Calculated properties

compound & space group & system & functional & remark & result \\
\hline
Y2VO5 & C2/c & (110) surface & r²SCAN+U & with the H2O split & adsorption energy of H2O on a metal or metalloid ion -1.31 eV; adsorption energy of H2O on a metal or metalloid ion less that of NH3 -0.14 eV \\
Li2NiW2O8 (0 1 -1) & #2 & on: cation & r²SCAN+U & - & adsorption energy of H2O on a metal or metalloid ion -1.24 eV; adsorption energy of NH3 on a metal or metalloid ion -1.08 eV; adsorption energy of H2O on a metal or metalloid ion less that of NH3 -0.16 eV \\
ZnGaAlO4 (1 1 0) & #74 & - & DFT (r2SCAN) & - & adsorption energy of H2O on a metal or metalloid ion -1.31 eV; adsorption energy of NH3 on a metal or metalloid ion -1.44 eV; adsorption energy of H2O on a metal or metalloid ion less that of NH3 0.13 eV \\
MgAs2O6 & P-31m & (10-12) surface & DFT (r2SCAN) & - & adsorption energy of H2O on a metal or metalloid ion -1.20 eV; adsorption energy of CO on a metal or metalloid ion -0.49 eV; adsorption energy of CO on a metal or metalloid ion less that of H2O 0.71 eV \\
zircon-type tantalum borate (1 0 1) & - & - & DFT (r2SCAN) & with the H2O split & adsorption energy of H2O on a metal or metalloid ion -0.84 eV; adsorption energy of H2O on a metal or metalloid ion less that of NH3 -0.02 eV \\
Mn3Ga2O8 (0 0 1) & #12 & on: cation & r²SCAN+U & with the H2O split & adsorption energy of H2O on a metal or metalloid ion -1.49 eV; adsorption energy of H2O on a metal or metalloid ion less that of NH3 -0.21 eV \\
Ba2VO4 (0 1 1) & #14 & on: cation, u: V 4 & r²SCAN+U with 4 eV on V & with the H2O split & adsorption energy of H2O on a metal or metalloid ion -1.38 eV; adsorption energy of CO on a metal or metalloid ion less that of H2O 1.13 eV \\
Sr2Mn2O5 & Pbam & (130) surface & r²SCAN+U & with the H2O split & adsorption energy of H2O on a metal or metalloid ion -1.50 eV; adsorption energy of CO on a metal or metalloid ion less that of H2O 1.22 eV \\
ZnGeTeO6 (0001) & #149 & - & DFT (r2SCAN) & - & adsorption energy of H2O on a metal or metalloid ion -1.11 eV; adsorption energy of CO on a metal or metalloid ion -0.67 eV; adsorption energy of CO on a metal or metalloid ion less that of H2O 0.45 eV \\
trigonal Na4Ti5O12 (01-12) & - & - & DFT (r2SCAN) & - & adsorption energy of H2O on a metal or metalloid ion -0.86 eV; adsorption energy of CO on a metal or metalloid ion -0.20 eV; adsorption energy of CO on a metal or metalloid ion less that of H2O 0.65 eV \\
LaYTi2O6 & Pmc21 & (010) surface & r²SCAN+U & with the H2O split & adsorption energy of H2O on a metal or metalloid ion -1.86 eV; adsorption energy of CO on a metal or metalloid ion less that of H2O 0.61 eV \\
SrV6O11 & Ama2 & (010) surface & r²SCAN+U & - & adsorption energy of H2O on a metal or metalloid ion -1.31 eV; adsorption energy of CO on a metal or metalloid ion -0.87 eV; adsorption energy of CO on a metal or metalloid ion less that of H2O 0.43 eV \\
YMnW2O8 (0 1 0) & #2 & - & r²SCAN+U & - & adsorption energy of H2O on a metal or metalloid ion -0.97 eV; adsorption energy of CO on a metal or metalloid ion -0.37 eV; adsorption energy of CO on a metal or metalloid ion less that of H2O 0.60 eV \\
YVO4 & I41/amd & (100) surface & DFT (r2SCAN) & - & adsorption energy of H2O on a metal or metalloid ion -0.87 eV; adsorption energy of NH3 on a metal or metalloid ion -0.98 eV; adsorption energy of H2O on a metal or metalloid ion less that of NH3 0.11 eV \\
cadmium orthoborate (Cd3(BO3)2) & #2 & (0 1 1)-oriented surface & DFT (r2SCAN) & with the H2O split & adsorption energy of H2O on a metal or metalloid ion -1.21 eV; adsorption energy of CO on a metal or metalloid ion less that of H2O 0.92 eV \\
IrV3O9 (1 0 0) & #15 & on: cation, u: V 0 & r²SCAN+U with 0 eV on V & - & adsorption energy of H2O on a metal or metalloid ion -1.24 eV; adsorption energy of NH3 on a metal or metalloid ion -1.30 eV; adsorption energy of H2O on a metal or metalloid ion less that of NH3 0.06 eV \\
molybdenum(III) oxide (Mo2O3) & #167 & (0001)-oriented surface & r²SCAN+U & - & adsorption energy of H2O on a metal or metalloid ion -0.89 eV; adsorption energy of NH3 on a metal or metalloid ion -0.98 eV; adsorption energy of H2O on a metal or metalloid ion less that of NH3 0.09 eV \\
Y2MoO6 & C2/c & (42-1) surface & DFT (r2SCAN) & with the H2O split & adsorption energy of H2O on a metal or metalloid ion -2.09 eV; adsorption energy of CO on a metal or metalloid ion less that of H2O 1.58 eV \\
Fe2TiO5 & Cmcm & (011) surface, on: cation & r²SCAN+U & - & adsorption energy of H2O on a metal or metalloid ion -1.09 eV \\
GeVO4 (1 0 0) & #109 & - & r²SCAN+U & with the H2O split & adsorption energy of H2O on a metal or metalloid ion -1.18 eV; adsorption energy of H2O on a metal or metalloid ion less that of NH3 0.15 eV \\
In3VO6 (1 1 1) & #206 & on: cation & r²SCAN+U & with the H2O split & adsorption energy of H2O on a metal or metalloid ion -1.17 eV \\
Y4Ti3O12 (0001) & #148 & - & DFT (r2SCAN) & - & adsorption energy of H2O on a metal or metalloid ion -0.96 eV; adsorption energy of CO on a metal or metalloid ion -0.39 eV; adsorption energy of CO on a metal or metalloid ion less that of H2O 0.57 eV \\
Fe2O3 & Ia-3 & (111) surface & r²SCAN+U & with the H2O split & adsorption energy of H2O on a metal or metalloid ion -1.19 eV; adsorption energy of H2O on a metal or metalloid ion less that of NH3 -0.21 eV \\
monoclinic vanadium dioxide (1 1 -1) & #14 & - & r²SCAN+U & - & adsorption energy of H2O on a metal or metalloid ion -0.84 eV; adsorption energy of NH3 on a metal or metalloid ion -1.07 eV; adsorption energy of H2O on a metal or metalloid ion less that of NH3 0.23 eV \\